Calculated properties

1. Q³ α-cristobalite SiO2(101) surface (4.9 SiOH nm⁻²), band of the rock of CH2 bonded to C and N (mixed with the rock of CH2 bonded to two C; the highest in wavenumber of 4 such; one mode per cell) at the reacting site after the step O-H* + SiMe3(NC4H8) → O-SiMe2(NC4H8)* + CH4, 1.6 nm² per periodic cell: r2SCAN+rVV10 (remark: such values missed their lab check in r2SCAN+rVV10; the product may have lower forms) vibrational frequency in the harmonic approximation 1107 cm^-1